First-principles data

[r2SCAN+rVV10] hydroxylated (1̄11)-oriented monoclinic HfO₂ surface with 2.3 × 10¹⁴ terminal and 2.3 × 10¹⁴ bridging OH per cm², band of the O-H stretch of OH bonded to Hf (one mode per cell) at the reacting site before the step O-H* + ZnEt2 → O-ZnEt* + C2H6, 1.3 nm² surface cell: mean bond distance of the stretching bonds = 0.961 Å, bond-projected interatomic force constant in Cartesian coordinates = 49.7 eV/Å²
[rev-vdW-DF2] amorphous SiO₂ surface model (OH coverage = 4.1 nm⁻²), band of the symmetric C-H stretch of CH3 bonded to Si (2 modes per cell) at the reacting site before the step O-H* + O-SiMe2(NMe2)* → (O)2SiMe2* + HNMe2 (earlier: SiMe2(NMe2)2 binds at O-H and loses NMe2 as HNMe2), 1.5 nm² surface cell (remark: one small patch, and a learned potential made the glass): mean bond distance of the stretching bonds = 1.103 Å
[PBEsol] Si (001) (2×1 phase, H-capped elsewhere), band of the Ge-H stretch of GeH bonded to Ge and two Si (one mode per cell) at the reacting site after the step GeH4(g) → GeH3* + H* (at the two atoms of one dimer (bare Ge and bare Ge)), 2.4 nm² surface cell (remark: the product may have lower forms): mean bond distance of the stretching bonds = 1.547 Å
[r2SCAN+rVV10] OH-terminated α-Al₂O₃(0001) with 15.3 bridging OH nm⁻², band of the Si-O stretch of O bonded to two Al and Si (one mode per cell) at the reacting site after the step O-H* + SiCl4 → O-SiCl3* + HCl, 1.4 nm² surface cell (remark: the product may have lower forms): mean bond distance of the stretching bonds = 1.581 Å, bond-projected interatomic force constant in Cartesian coordinates = 34.2 eV/Å²